Within r²SCAN+rVV10, orthorhombic GaSbS$_{3}$ (space group Pnma) is found to have a calculated min. direct gap of 1.81 eV and a calculated band gap including spin-orbit coupling of 1.63 eV.